An atomically thin sheet of Ti2VSn2S10 (C2/m, #12) (2 monolayers) was studied in r2SCAN+D3(BJ), where its largest spin moment on one atom equals 1.048 μB.
A (110)-cut slab of RuPt3 (parent-cubic {100} orientation, thickness of about 10 Å, with replacement of the outermost platinum by palladium) was studied in PBEsol, where its work function equals 5.05 eV.
Within r2SCAN, Cd6SSe5(100) surface (Cmmm, #65) (8.4 Å thin film) is found to have a mean distance to the nearest neighbour of 2.752 Å, a distance between the film's outermost nuclei of 5.874 Å and a shortest distance between two atoms of 2.630 Å.
Within HISS, TiRu5Si4(101) surface (P4/mmm, #123) (8.6 Å thin film) is found to have a calculated band gap of 0.00 eV.
Rb2KOCl (Cmcm, #63) was studied in HSE06, where its volume equals 29.6 Å³/atom.
TiCrC(11-20) surface (R3m, #160) (7.4 Å thin film) was studied in r2SCAN, where its work function equals 3.30 eV.
A neutral native Si interstitial in SrRh4Si3 (P4/mmm, #123) (supercell size: 32 atoms, reference: pure elements) was studied in r2SCAN+rVV10+SOC (remark: doubtful: it includes the strain energy of another functional's geometry), where its formation energy equals -1.21 eV.
Within HSE06, Sc5Co4Ga(110) surface (P4/mmm, #123) (8.8 Å thin film) (remark: doubtful) is found to have a spin polarisation near the Fermi level of 2.33 %.
L21 GdAu2In was studied in HSE06 (remark: doubtful: it includes the strain energy of another functional's geometry), where its formation energy equals -0.71 eV/atom.
Within r2SCAN+D3(BJ), an atomically thin sheet of ZrTi2SnSe8 (P2/m, #10) (1 ML) is found to have a cleavage energy of 0.36 J/m2.
Within PET-MAD-S 1.6 (machine-learned potential), a neutral vacancy on the Ru sublattice (next to 6 Ru and 8 Ta) in Ta2Ru3 (I4/mmm, #139) (25-site supercell, μ_Ru at the Ru-rich limit) is found to have a formation energy of 2.32 eV.
Within PBEsol, substitutional Fe on the Mn site (12-fold site) in Mn2Ge (I4/mmm, #139) (with 5% iron) is found to have a density of states within about 0.4 eV of the Fermi level of 0.944 states/eV per atom, a spin polarisation near the Fermi level of 16.56 %, a net spin moment of the cell of 39.88 μB and a largest spin moment on one atom of 2.495 μB.